First-principles data

With PBEsol, we obtain for Sr2AsAt [R-3m] a volume of 36.0 Å³ per atom.